crystal	space group	case	theory	remark	result
corundum (Al2O3)	-	complex of Cl substituting for O and Hf substituting for Al, charge +1, spin 1/2, about C1 symmetry, nucleus: Cl with 3 Al at 2.13 to 2.27 Å and 1 Hf at 2.37 Å, part of the defect, 2.37 Å from the atom with the most spin	HSE06 hybrid DFT	-	quadrupole coupling eQVzz/h of ³⁵Cl 14.4 MHz; field-gradient asymmetry η 0.77; net spin on the atom (in its Voronoi cell) 0.061 electrons; net p spin on the atom (in its PAW sphere) -0.006 electrons; net d spin on the atom (in its PAW sphere) 0.027 electrons
hydrogen interstitial near the interface between orthorhombic Hf0.5Zr0.5O2(100) and amorphous Al2O3	-	site 6.5 Å deep in the orthorhombic Hf0.5Zr0.5O2 from interface 1, bound to 1 O (charge +1) or to 1 Hf + 1 Zr (charge -1)	r2SCAN meta-GGA	one site in one model; shallow levels aren't counted; its depth differs with its charge	stable charge with the Fermi level at the VBM of orthorhombic Hf0.5Zr0.5O2 1 e; stable charge with the Fermi level at the CBM of orthorhombic Hf0.5Zr0.5O2 -1 e
SiO2 on relaxed Si0.25Ge0.75(001)	-	O atom (bonded to 2 Si at 1.61 to 1.65 Å with an angle of 135°; 3.4 Å from the defect's centre; 1.4 Å into the amorphous SiO2 from the interface) at a Ge dangling bond (backed by two Si and one Ge) (charge -1; 0.7 Å into the Si0.25Ge0.75 from the interface) in a stack	r2SCAN ΔSCF on HSE06 geometries	atoms' shifts narrowly missed their lab check; one small model of the interface; the alloy is an ordered stand-in	core-level O 1s binding-energy shift (relative to the mean line inside the amorphous SiO2 without the defect) -1.36 eV
pristine CoSi2(111) slab with Si-Co-Si trilayer termination after Br adsorption at 0.9 per nm²	-	reaction 1/2 Br2(g) → Br(surface), 1.10 nm² supercell	r2SCAN+rVV10	not checked against measurements	mean reaction energy (from zero up to this coverage) -1.89 eV
initially clean Ru(0001) after adsorption of 1.3 I atoms per nm²	-	0.76 nm² supercell	r2SCAN+rVV10	this method missed its lab check on level shifts	work function 4.70 eV; change in work function from the unmodified surface -0.38 eV
cubic RhAl	No. 221	interstitial P, PH3 and H2 partial pressures of 1 bar each, compound formation neglected	r2SCAN+rVV10 on rescaled r2SCAN geometries	not checked against measurements; the small cell strains the interstitial, raising its energy	log10 of the solubility in P atoms per host atom (100 °C) -76.6; log10 of the solubility in P atoms per host atom (400 °C) -41.9; log10 of the solubility in P atoms per host atom (800 °C) -25.7
H2 adsorbed on Mo(321) precovered with 1.8 C6H6 per nm²	-	1.67 nm² cell	rev-vdW-DF2	this method missed its lab check on clean surfaces; it may split as it lands; the clean surface's cell may differ in width	change in adsorption energy from the clean surface (positive if weaker) 0.12 eV
breaking of the Si-N bond by H2PO4⁻(aq) in SiN_x modeled as the cluster Si(NH2)F2-N(SiH3)2	-	3 additional explicit H₂O, etchant at 1 mol L⁻¹, associative reaction path	LC-ωPBE-D3(BJ)/SMD//B3LYP-D4	this method missed its lab check	Gibbs energy of the fourth intermediate relative to the separated reactants (adduct, 25 °C) -42.5 kJ/mol; Gibbs energy of the fifth transition state relative to the separated reactants (H transfer, 25 °C) -28.7 kJ/mol; Gibbs energy of the fifth intermediate relative to the separated reactants (adduct, 25 °C) -44.8 kJ/mol; Gibbs energy of the sixth transition state relative to the separated reactants (Si-N breaks, 25 °C) -18.6 kJ/mol; Gibbs energy of the product complex relative to the separated reactants (25 °C) -60.7 kJ/mol
amorphous 2:1:3 indium-gallium-zinc oxide	-	24 In atoms, defect-free, melt-quenched sample 4	r2SCAN meta-GGA	not checked against measurements; a learned potential made the glass	standard deviation over atoms of the initial-state In 1s shift 0.30 eV; lowest initial-state In 1s binding-energy shift (relative to their mean) -0.75 eV; highest initial-state In 1s binding-energy shift (relative to their mean) 0.53 eV
B1-phase GaN with Mg occupying 4.17% and Ta occupying 2.08% of cation sites	-	relaxed lattice parameters and positions (zero stress), one Ga45Mg2TaN48 SQS, no configurational averaging	HSE06 on r2SCAN+rVV10 geometries	not checked against measurements	highest filled level relative to the wurtzite phase's (aligned at the anions) 0.11 eV; lowest empty level relative to the wurtzite phase's (aligned at the anions) -1.15 eV
monoclinic HfO2	-	interstitial Ir, charge 0, spin 1/2, about C1 symmetry, nucleus: Hf with 7 O at 2.11 to 2.25 Å and 1 Ir at 2.51 Å, 2.51 Å from the atom with the most spin	DD-PBE0 on HSE06 geometries	this charge is never the stable one	net spin on the atom (in its Voronoi cell) -0.012 electrons
reaction Ir(MeCp)(cod)* + O* → Ir(cyclo[CCH2CH2CHCHCH2CH2CH])(MeCp)* + OH* on Ir(111) precovered with 7.4 O per nm²	-	1.61 nm² cell, cod: 1,5-cyclooctadiene	r2SCAN+rVV10//rev-vdW-DF2	the same calculation in rev-vdW-DF2 missed its lab check on clean surfaces' barriers; includes a transfer of charge that depends on the cell, and is probably overstated	activation barrier from the separately adsorbed reactants 1.33 eV
α-cristobalite SiO2(101) surface with 4.9 single silanols/nm²	-	etch step (*CH2)2(*O)SiF + H2O(g) → (*CH2)2SiF(OH) + *OH (H2O breaking the Si-O back bond; CH2 in place of two of the site's O neighbours), cell area 1.63 nm²	HSE06-D3(BJ)//r2SCAN+rVV10 with a CCSD(T) cluster correction	not checked against measurements	adsorption energy before reaction (negative if bound) -0.65 eV; reaction energy (from the separated reactants to the product) 0.42 eV
initially adsorbate-free p(2×2) buckled-dimer Si0.5Ge0.5(100), bearing 8.2 adsorbed Cl atoms per nm²	-	1.23 nm² supercell	rev-vdW-DF2//r2SCAN+rVV10	a rebuilt layer, which a real surface needn't reach; one random arrangement of the alloy; r2SCAN+rVV10 missed its lab check on level shifts	shift of the vacuum level from the unmodified surface (against the potential deep in the slab) 0.51 eV
a free-standing (010) film of 6 cation layers cut from polar orthorhombic (Pca21) Hf0.5Zr0.5O2	-	polar axis c, Hf and Zr in alternate planes, 2×1 cell, bare, doped with 1 Ge for Hf per 53 Å² cell, dopants in the outermost cation layer	r2SCAN+rVV10	not checked against measurements; the k-mesh can miss a band edge	ionisation energy (face near the dopants) 7.83 eV; ionisation energy (far face) 8.08 eV; electron affinity (face near the dopants) 3.65 eV; electron affinity (far face) 3.90 eV; calculated band gap (counting any surface states) 4.2 eV
gallium zinc oxide (amorphous, 2 Ga per 1 Zn)	-	Ga atom (with a share of the trapped electrons; neighbours O at 1.84, 1.85 and 1.95 Å; nearest metal Ga at 2.43 Å; 1.62 Å from the defect) at an O vacancy (charge 0; the missing O was bonded to 2 Ga and 2 Zn; nearest metals Ga at 1.6 Å, Ga at 1.8 Å, Zn at 2.5 Å, Zn at 2.6 Å and Zn at 2.8 Å)	r2SCAN meta-GGA	not checked against measurements; a learned potential made the glass; with the core hole its sign may differ	initial-state Ga 1s binding-energy shift (relative to its element's mean in the defect-free film) -0.20 eV; initial-state Ga 1s binding-energy shift (relative to the same atom without the defect) 0.07 eV